Calculated properties

| compound | symmetry | case | theory | remark | result |
|---|---|---|---|---|---|
| orthorhombic TaNb$_2$P$_3$ (tantalum niobium phosphide) | Fdd2, orthorhombic | biaxially strained by +0.75% in the (001) plane | DFT-PBEsol | - | total energy per atom referenced to zero strain 1.817 meV/atom; mean in-plane stress (negative in compression) 2.848 GPa |
| monoclinic ordered Ga$_{1.5}$Al$_{0.5}$O$_3$ | Cm, monoclinic | uniaxially strained by +2% along [010] | DFT-PBEsol | - | total energy per atom referenced to zero strain 3.307 meV/atom; stress along the uniaxial loading direction (positive for tension) 5.365 GPa |
| orthorhombic Mn-Fe-Pt-Ni compound MnFe$_2$Pt$_4$Ni$_5$ | Pmm2, orthorhombic | uniaxially strained by -3% along [100] | PET-OMat-S (machine-learned potential) | - | total energy per atom referenced to zero strain 5.861 meV/atom; stress along the uniaxial loading direction (positive for tension) -4.693 GPa |
| rhombohedral BiK$_2$SbO$_6$ | R3, rhombohedral | (10-10) in-plane biaxial strain of -4.5%, no out-of-plane cell relaxation | MACE-MPA-0 (machine-learned potential) | - | total energy per atom referenced to zero strain 32.70 meV/atom; mean in-plane stress (negative in compression) -7.695 GPa |
| 8H-carborundum | P6$_3$mc, hexagonal | uniaxially strained by +1% along [1-100] | DFT-PBE | - | total energy per atom referenced to zero strain 1.460 meV/atom; stress along the uniaxial loading direction (positive for tension) 4.514 GPa |
| monoclinic CdZn$_5$S$_6$ (cadmium zinc sulfide) | Cm, monoclinic | biaxially strained by +1.6% in the (100) plane | PET-OMat-S (machine-learned potential) | - | total energy per atom referenced to zero strain 3.835 meV/atom; mean in-plane stress (negative in compression) 1.791 GPa |
| monoclinic EuZnAlP$_2$ (europium zinc aluminum phosphide) | P2$_1$/m, monoclinic | uniaxially strained by +0.75% along [010] | SevenNet-0 (machine-learned potential) | - | total energy per atom referenced to zero strain 0.223 meV/atom; stress along the uniaxial loading direction (positive for tension) 0.472 GPa |
| hexagonal Y$_2$Ca$_2$CAs$_2$ | P-6m2, hexagonal | +4.5% shear, axes [0001] and [1-100] | PET-OMat-S (machine-learned potential) | - | total energy per atom referenced to zero strain 4.234 meV/atom; shear stress τ 1.149 GPa |
| wurtzite Si$_{0.5}$Ge$_{0.5}$ | - | biaxially strained by +3% in the (0001) plane | SCAN | - | total energy per atom referenced to zero strain 22.96 meV/atom; mean in-plane stress (negative in compression) 5.760 GPa |
| gallium(II) telluride | - | 2D form, +1% in-plane uniaxial strain perpendicular to the shortest lattice vector | PBEsol+D3 | doubtful: it includes the strain energy of another functional's geometry | total energy per atom referenced to zero strain 1.135 meV/atom |
| trigonal Sr$_2$H$_3$I | P-3m1, trigonal | uniaxially strained by -1% along [1-100] | PET-OMat-S (machine-learned potential) | - | total energy per atom referenced to zero strain 0.211 meV/atom; stress along the uniaxial loading direction (positive for tension) -0.438 GPa |
| high-temperature clinoenstatite (magnesium metasilicate) | - | biaxially strained by -1.5% in the (001) plane | PW91 | - | total energy per atom referenced to zero strain 3.451 meV/atom; mean in-plane stress (negative in compression) -2.825 GPa |
| orthorhombic Hf$_2$Ti$_3$C$_2$N$_3$ | Imm2, orthorhombic | biaxially strained by +1% in the (001) plane | MACE-MPA-0 (machine-learned potential) | - | total energy per atom referenced to zero strain 3.842 meV/atom; mean in-plane stress (negative in compression) 5.635 GPa |
| hexagonal ordered W$_{0.5}$Mo$_{0.5}$S$_2$ | P-6m2, hexagonal | biaxially strained by +1.5% in the (0001) plane | GFN1-xTB (tight binding) | doubtful: it relaxed to a cell whose proportions differ from the given one's by over 8% | total energy per atom referenced to zero strain 5.034 meV/atom; mean in-plane stress (negative in compression) 3.036 GPa |
| tetragonal ordered SrHf$_{0.5}$Ti$_{0.5}$O$_3$ | P4/m, tetragonal | biaxially strained by +1.5% in the (001) plane | MACE-MPA-0 (machine-learned potential) | - | total energy per atom referenced to zero strain 5.266 meV/atom; mean in-plane stress (negative in compression) 4.200 GPa |
| zinc-blende beryllium sulphide | F-43m, cubic | uniaxially strained by +0.75% along [001] | DFT (LDA) | - | total energy per atom referenced to zero strain 0.280 meV/atom; stress along the uniaxial loading direction (positive for tension) 0.975 GPa |
| ordered Hf$_{0.5}$Ti$_{0.5}$SeTe | - | 2D form, ε$_{biax}$ = +1% in plane | DFT-PBEsol | - | total energy per atom referenced to zero strain 1.642 meV/atom; average in-plane stress (tensile positive) 0.649 N/m |
| In3PSb2 | Imm2 | +1.5% uniaxial strain along [100] | MACE-MPA-0 (machine-learned potential) | - | total energy per atom referenced to zero strain 1.238 meV/atom; stress along the uniaxial loading direction (positive for tension) 0.808 GPa |
| trigonal ordered In$_{0.75}$Ga$_{0.25}$Se$_{0.5}$S$_{0.5}$ | P3m1, trigonal | biaxially strained by +3% in the (0001) plane | PET-MAD-S 1.6+D3(BJ) (machine-learned potential) | - | total energy per atom referenced to zero strain 13.52 meV/atom; mean in-plane stress (negative in compression) 2.591 GPa |
| tetragonal WSi2 | I4/mmm | -2.4% biaxial strain in the (001) plane | PET-MAD-S 1.6 (machine-learned potential) | - | total energy per atom referenced to zero strain 24.70 meV/atom; mean in-plane stress (negative in compression) -13.21 GPa |
| orthorhombic ordered Ga$_{0.5}$Al$_{0.5}$As$_{0.5}$Sb$_{0.5}$ | Pmm2, orthorhombic | uniaxially strained by -2.25% along [100] | DFT-PBEsol | - | total energy per atom referenced to zero strain 3.976 meV/atom; stress along the uniaxial loading direction (positive for tension) -2.199 GPa |
| MgZnO2 | R-3m | -2% uniaxial strain along [1-100] | PET-OMAD-S (machine-learned potential) | - | total energy per atom referenced to zero strain 3.082 meV/atom; stress along the uniaxial loading direction (positive for tension) -5.254 GPa |
| orthorhombic ordered Mg$_{0.75}$Zn$_{0.25}$O | Cmmm, orthorhombic | (001) in-plane biaxial strain of +2.4%, no out-of-plane cell relaxation | DFT-PBEsol | - | total energy per atom referenced to zero strain 12.62 meV/atom; mean in-plane stress (negative in compression) 8.864 GPa |
| tetragonal Mo2B | I4/mcm | +2% biaxial strain in the (001) plane, other dimensions held | MACE-MPA-0 (machine-learned potential) | - | total energy per atom referenced to zero strain 20.74 meV/atom; mean in-plane stress (negative in compression) 12.81 GPa |